DFT results

Formula	Space group	Case	Theory	Theoretical band gap [eV]
LiCo2Si	Fm-3m	-	HSE12s	0.00
La2Y2GePTe2	Cmm2	2:2 superlattice	HSE	0.00